Calculated properties

## the reactant complex of the gas-phase insertion MoCl4 + SiH2 → Mo(SiH2Cl)Cl3, triplet
r2SCAN-D4//ωB97X-D3(BJ) results
remark: not checked against measurements
H − H(separated reactants) at 298 K: -111.0 kJ mol⁻¹

## decomposition of chemisorbed or physisorbed CH3CH(CH3)OH to surface-bound CH3CH(CH3)O and H on N/Ti-terminated TiN(100)
rev-vdW-DF2 results
remark: not checked against measurements
reaction energy with each species adsorbed separately: -0.22 eV

## otherwise H-passivated Si(001)-(2×1) surface, band of the symmetric Sn-H stretch of SnH3 bonded to Ge (one mode per cell) at the reacting site after the step SnH4(g) → SnH3* + H* (at the two atoms of one dimer (bare Ge and bare Ge)), 2.4 nm² per periodic cell
r2SCAN+rVV10 results
remark: the product may have lower forms
bond length averaged over the stretching bonds: 1.712 angstrom
Cartesian spring constant between the bonded atoms along the internuclear axis: 12.6 eV/Å²

## gaseous ZnCl2(thf)⁻, doublet, anion of: dichloro(tetrahydrofuran)zinc
ωB97X-D3(BJ) results
Hirshfeld partial charge on zinc: 0.06 e
Hirshfeld charge on each Cl atom: -0.48 e
Hirshfeld charge on the tetrahydrofuran ligand: -0.12 e
net Hirshfeld spin population at the Zn site: 0.78
Hirshfeld spin population on each Cl atom: 0.08
Hirshfeld spin population on the tetrahydrofuran ligand: 0.05

## monoclinic HfO2 (P21/c), W on Hf's site next to interstitial H, charge -1, C1 symmetry, local vibrational mode: the 2nd highest of 2, a bend or wag of H across its bond to W
RPBE at r2SCAN's lattice results
harmonic vibrational wavenumber: 1203 1/cm

## gas-phase dissociative electron attachment e⁻ + P(vinyl) → P⁻ + C2H3
B2GP-PLYP-D3(BJ)//ωB97X-D3(BJ) results
remark: not checked against measurements
thermochemical threshold at 0 K: 2.89 eV

## bare AlN(10-10), C atom (in C4H12NSi; bonded to 3 H and Si; one of 2 alike) of reacted SiMe3(NMe2) (split into C4H12NSi (on Al and N) and CH3 (on Al)), coverage 1.08 per nm²
r2SCAN on r2SCAN+rVV10 geometries results
remark: other products may be lower
ground-state QTAIM charge of C: -0.77 e
Bader atomic charge q(C) in the core-hole final state, hole charge counted: -1.44 e
change in adsorbate Bader electron population from the ground state to the core-hole state (overestimates electron transfer): 0.15

## Pd2Si (P-62m), (10-10) surface, outer planes as cut: Pd/Pd2Si/Pd/Si at depths of 0.0/1.5/3.0/3.4 Å
optB88-vdW//rev-vdW-DF2 results
remark: not checked against measurements
surface energy (at mid-range chemical potentials): 1.8 J m-2

## Hf0.75Zr0.25O2 (polar orthorhombic Pca2₁) doped with La on 6.25% of the cation sublattice and charge-balanced by vacancies on 1.56% of O sites, fully relaxed (zero stress), one Hf23Zr7La2O63 SQS realization, single ferroelectric domain, Voigt axes 1 ∥ long lattice vector and 3 ∥ P counted from fluorite
r2SCAN results
remark: not checked against measurements
C11: 342 GPa
C22: 370 GPa
C33: 373 GPa
C23: 124 GPa
C13: 104 GPa
C12: 132 GPa

## the aqueous cleavage of the Si-N bond of Si(NH2)2(OH)-NHSiH3 (a cluster model of silicon nitride) by HF with H3PO4, 3 further explicit waters, etchant at 1 mol/L, its parts already together, an alternative to the lowest path found, associative path
PBE0-D3(BJ)/SMD//B3LYP-D4 results
remark: this method missed its lab check; ωB97M-V's Si-N barriers are far below those from measured etch rates
free energy of activation ΔG_act (25 °C, max. rise from reactants or any prior minimum): 67.2 kJ mol⁻¹

## trisilylamine adsorbed on fluorinated monoclinic ZrO2(-111), with 18.0 F per nm², coverage 0.75 per nm², intact
r2SCAN+rVV10 results
remark: not checked against measurements; the surface is metastable, as it has a lower form; a bond of the surface opens
E_slab+ads − E_slab − E_ads,free: -0.64 eV

## c-[C(CH2CH3)(O)CHCHCHCH]* + O* → c-[C(CH2CH3)(O)CHCCHCH]* + OH* on Ir(211)
harmonic transition-state theory on RPBE//rev-vdW-DF2 results
base-10 logarithm of the per-site forward rate constant in s⁻¹ at 200 °C and unit coverages: -10.5
base-10 logarithm of the per-site forward rate constant in s⁻¹ at 300 °C and unit coverages: -6.5
base-10 logarithm of the per-site forward rate constant in s⁻¹ at 400 °C and unit coverages: -3.6
log₁₀(k_−1/s⁻¹), reverse step, per site with θ = 1 for each reacting adsorbate, T = 300 °C: -0.2